DFT results

At the transition-state theory on optB88-vdW//r2SCAN+rVV10 (no better than guessing on published processes) level, the initial uptake of (cyclopentadienyl)tris(dimethylamido)hafnium after the inhibitor 1-octanethiol (100 Pa; a layer with a one-molecule gap in each cell wherever it stays) on pristine Cu(111) compared to a-SiO2 with a surface OH density of 4.1 per nm² (partial pressure of the precursor: 10 Pa) (remark: r2SCAN+rVV10 missed its lab check on sticking probabilities; first steps on ideal surfaces, not a film's selectivity; one patch of a glass that a learned potential made; the slab has a lower form; this approach missed its lab check on selectivity; uptake on Cu(111) is rough) shows a log10(R_Cu(111)/R_SiO2) for uptake at 150 °C of -61.7 and a log10(R_Cu(111)/R_SiO2) for uptake at 250 °C of -51.2.